Simulation summary

When the band of the S-H stretch of SH bonded to Hf (one mode per cell) at the reacting site after the step O-HfBr3* + H2S → O-HfBr2(SH)* + HBr (earlier: HfBr4 binds at O-H and loses Br as HBr) on low-cristobalite SiO2(101) (single-silanol coverage: 4.9 nm⁻²) (simulation cell of 1.6 nm²) is calculated with r2SCAN+rVV10 (remark: the product may have lower forms), the mean length of the bonds involved in the stretch is 1.343 Å and the Cartesian interatomic force constant along the bond is 25.0 eV/Å².